Simulation summary

F diffusion along the coincidence interface of Rh(111) with two sheets of graphene, commensurate 13:16 surface cells, θ = 13.9°, ε(graphene) = -1.6%, -1.6% | rev-vdW-DF2 (remark: the same calculation in r2SCAN missed its lab check; an idealized interface) | energy difference between substitutional F and the most stable state of F there 0.71 eV | energy difference between interstitial F and the most stable state of F there 0.00 eV